Compound, Symmetry, System, Theory, Remark, Average electron effective mass [m_0], measured
chalcopyrite CdSnP2, I-42d, -, rSCAN, -, 0.07, "electron mass = 0.036 m_e (chalcopyrite, 300 K)"
CaClI, C2/m, -, DFT (LDA), doubtful, 0.79, -
WScLaO6, "P312, no. 149", -, DFT-r2SCAN, doubtful, 3.15, -
Lu2YLa3O9, "P3m1, no. 156", -1% equibiaxial strain in (10-10), DFT-PBEsol, -, 1.84, -
Sb4S3Te3, Cm, -, DFT (LDA), -, 0.26, -
Tl3K3H4F2, "C2, no. 5", fixed Cs3K3H4F2 cell, r²SCAN+D3(BJ)-ATM+SOC, -, 0.62, -
ordered WS0.75Se1.25, "Pm, no. 6", -0.8% equibiaxial strain in (001), MS2, doubtful, 0.49, -
Bi5Ir5Ta4, "I-4, no. 82", -, DFT-r2SCAN, doubtful: two programs disagree under PBEsol, 0.81, -
C7H5Br2NO2, "P-1, no. 2", -, HSE06+D3(BJ), doubtful, 4.96, -
CuTaF6, P42/mcm, -, DFT-PBEsol, -, 2.49, -
Zn2WMoN4, P-6m2, -, SCAN+rVV10, -, 0.49, -
SiCl3, R-3, -1.6% biaxial strain in the (0001) plane, HLE17, -, 2.18, -
CrNa3H6, "C2/m, no. 12", -, HSEsol, -, 0.65, -
RbNaZn3O4, Cm, -, EV93, -, 0.30, -
SrTeWO6, "P3, no. 143", fixed BaTeWO6 cell, DFT-PBEsol, -, 4.54, -
C2I4O2Pt2, "C2/c, no. 15", -1.5% equibiaxial strain in (001), DFT-r2SCAN, doubtful, 1.97, -
C7H5N, "Pc, no. 7", -, HSE06+D3, -, 2.12, -
AsS2, "C2/m, no. 12", -1% uniaxial deformation along [010], HSE06+D3, -, 0.57, -
CsAsH4, C2, -, DFT-HSE06, -, 0.44, -
ZnCdSeTe, "Pmm2, no. 25", -, DFT-PBEsol, -, 0.06, -
okayamalite (Ca2B2SiO7), -, -, SCAN, -, 0.56, -
Hg3Mg5S7Se, P3m1, -, DFT-r2SCAN, -, 0.20, -
Al2Mg3Se6, "R3, no. 146", -, AK13, -, 0.76, -
C27H22N2O, "P-1, no. 2", -, rVV10, -, 2.62, -